DFT results

the learned potential PET-MAD predicts that InTe-I has an energy of the lowest competing structure found relative to the crystal (both relaxed with a machine-learned potential only) of -93 meV per atom.